formula  case  method  remark  initial-state O 1s binding energy relative to the average for oxygen in the defect-free film [eV]  initial-state contribution to the O 1s binding energy shift, referenced to the same atom with no defect present [eV]
non-crystalline InGaZnO$_4$  O atom (bonded to 2 In and 2 Zn; 3.88 Å from the defect) at an O vacancy (charge +2; the missing O was bonded to 1 In, 1 Ga and 1 Zn; nearest metals Ga at 2.3 Å, In at 2.5 Å, Zn at 2.7 Å, Ga at 2.7 Å and Ga at 3.2 Å)  r²SCAN  not checked against measurements; a learned potential made the glass; without the cell's charged background, about 0.2 eV higher per unit of positive charge; with the core hole its sign may differ  0.29  0.15
amorphous oxide with a metal composition of In:Ga:Zn = 1:2:1  O atom (neighbours Ga at 1.82 Å (which has 3 O), Zn at 1.93 Å (4 O), In at 2.08 Å (5 O); 2.62 Å from the defect) at an O vacancy holding one H (charge +1; as H on metal; the missing O was bonded to 1 In and 2 Ga; nearest metals Ga at 1.8 Å, In at 1.9 Å, Ga at 2.2 Å, Ga at 3.6 Å and Ga at 3.7 Å)  r²SCAN  not checked against measurements; a learned potential made the glass; includes a lasting rearrangement of the glass; without the cell's charged background, about 0.2 eV higher per unit of positive charge; with the core hole its sign may differ  -0.17  -0.58